First-principles data

formula  symmetry  system  theory  result
WVS2Te2  P3m1  -  PBE+D3(BJ)  formation energy per atom -0.55 eV/atom
GeC3O8  C2  +3% [100] uniaxial strain, lateral dimensions fixed  mBJ  hole conductivity effective mass (directional harmonic mean) 2.721 m_e